DFT results

Q: What does r2SCAN with spin–orbit coupling + Boltzmann transport with a constant mean free path give for fluorite-type NbH2 (Fm-3m) (r2SCAN structure) (remark: the same calculation in r2SCAN missed its lab check)?
A: The weak-field ordinary Hall coefficient at 295 K is -1.35 ×10⁻¹⁰ m³/C.

Q: What does LAK + Boltzmann transport with a constant relaxation time give for Li₂AuSn (F-43m) (at the r2SCAN equilibrium geometry) (remark: the same calculation in r2SCAN missed its lab check on Hall coefficients for a constant mean free path)?
A: The weak-field ordinary Hall coefficient at 295 K is 2.21 ×10⁻¹⁰ m³/C.

Q: What does r2SCAN with spin–orbit coupling + Boltzmann transport with a constant relaxation time give for CsAuCl3 (Pm-3m) (r2SCAN structure) (remark: the same calculation in r2SCAN missed its lab check on Hall coefficients for a constant mean free path; without dispersion, so weakly bound layers or chains may lie too far apart)?
A: The weak-field ordinary Hall coefficient at 295 K is 5.85 ×10⁻¹⁰ m³/C.

Task: estimate the r2SCAN + Boltzmann transport with a constant relaxation time result for ditantalum boride (I4/mcm) (at the r2SCAN equilibrium geometry) (remark: this method missed its lab check on Hall coefficients for a constant mean free path; the lattice has imaginary phonons at 295 K in one or more functionals; so anisotropic that a polycrystal's value can lie far from the mean).
Answer: ordinary RH at 295 K (H ∥ a, low-field limit, negative if electron-like) -1.30 ×10⁻¹⁰ m³/C, low-field ordinary RH (295 K, H ∥ c) 1.10 ×10⁻¹⁰ m³/C and 295 K ordinary Hall coeff. (low field, avg. over directions, − for electrons, + for holes) -0.500 ×10⁻¹⁰ m³/C

Q: What does r2SCAN with spin–orbit coupling + Boltzmann transport with a constant relaxation time give for La₅Ni₆In₁₁ (Cmmm) (r2SCAN-optimized geometry with lattice parameters c < a < b) (remark: the same calculation in r2SCAN missed its lab check on Hall coefficients for a constant mean free path; so anisotropic that a polycrystal's value can lie far from the mean)?
A: The ordinary RH at 295 K (H ∥ a, low-field limit, negative if electron-like) is -1.23 ×10⁻¹⁰ m³/C, the weak-field ordinary Hall coefficient at 295 K with the magnetic field along the b axis is 14.8 ×10⁻¹⁰ m³/C, the low-field ordinary RH (295 K, H ∥ c) is -3.73 ×10⁻¹⁰ m³/C and the 295 K ordinary Hall coeff. (low field, avg. over directions, − for electrons, + for holes) is 3.30 ×10⁻¹⁰ m³/C.

Task: estimate the r2SCAN with spin–orbit coupling + Boltzmann transport with a constant relaxation time result for YIr₂Si₂ (I4/mmm) (at the r2SCAN equilibrium geometry) (remark: the same calculation in r2SCAN missed its lab check on Hall coefficients for a constant mean free path).
Answer: ordinary RH at 295 K (H ∥ a, low-field limit, negative if electron-like) 5.67 ×10⁻¹⁰ m³/C, low-field ordinary RH (295 K, H ∥ c) 4.21 ×10⁻¹⁰ m³/C and 295 K ordinary Hall coeff. (low field, avg. over directions, − for electrons, + for holes) 5.19 ×10⁻¹⁰ m³/C

Task: estimate the r2SCAN + Boltzmann transport with a constant relaxation time result for LaAl (Cmcm) (r²SCAN geometry, cell setting with c < b < a) (remark: this method missed its lab check on Hall coefficients for a constant mean free path; so anisotropic that a polycrystal's value can lie far from the mean).
Answer: ordinary RH at 295 K (H ∥ a, low-field limit, negative if electron-like) -13.3 ×10⁻¹⁰ m³/C, weak-field ordinary Hall coefficient at 295 K with the magnetic field along the b axis 14.0 ×10⁻¹⁰ m³/C, low-field ordinary RH (295 K, H ∥ c) -17.9 ×10⁻¹⁰ m³/C and 295 K ordinary Hall coeff. (low field, avg. over directions, − for electrons, + for holes) -5.72 ×10⁻¹⁰ m³/C

Task: estimate the HSE06 + Boltzmann transport with a constant mean free path result for NbSiAs (P4/nmm) (r2SCAN structure) (remark: the same calculation in r2SCAN missed its lab check; the mean Hall coefficient's sign depends on the scattering that is assumed).
Answer: ordinary RH at 295 K (H ∥ a, low-field limit, negative if electron-like) -9.87 ×10⁻¹⁰ m³/C, low-field ordinary RH (295 K, H ∥ c) 21.2 ×10⁻¹⁰ m³/C and 295 K ordinary Hall coeff. (low field, avg. over directions, − for electrons, + for holes) 0.480 ×10⁻¹⁰ m³/C

Task: estimate the r2SCAN + Boltzmann transport with electron-phonon scattering result for C15 HfMo₂ (remark: this method missed its lab check on Hall coefficients for a constant mean free path).
Answer: weak-field ordinary Hall coefficient at 295 K 1.36 ×10⁻¹⁰ m³/C and phonon-limited Hall mobility μH at 295 K 11 cm²/Vs

Q: What does HSE06 + Boltzmann transport with a constant mean free path give for C15 CaPd2 (Fd-3m) (r2SCAN structure) (remark: the same calculation in r2SCAN missed its lab check)?
A: The weak-field ordinary Hall coefficient at 295 K is -10.1 ×10⁻¹⁰ m³/C.

Task: estimate the r2SCAN + Boltzmann transport with a constant relaxation time result for AuTl₂ (I4/mcm) (at the r2SCAN equilibrium geometry) (remark: this method missed its lab check on Hall coefficients for a constant mean free path).
Answer: ordinary RH at 295 K (H ∥ a, low-field limit, negative if electron-like) -4.19 ×10⁻¹⁰ m³/C, low-field ordinary RH (295 K, H ∥ c) -0.353 ×10⁻¹⁰ m³/C and 295 K ordinary Hall coeff. (low field, avg. over directions, − for electrons, + for holes) -2.91 ×10⁻¹⁰ m³/C

Q: What does r2SCAN + Boltzmann transport with a constant mean free path give for Pt7Cu (Fm-3m) (r2SCAN structure) (remark: this method missed its lab check; the mean Hall coefficient's sign depends on the scattering that is assumed; the bands' parts of the mean Hall coefficient nearly cancel, so unequal scattering could change even its sign)?
A: The weak-field ordinary Hall coefficient at 295 K is 0.154 ×10⁻¹⁰ m³/C.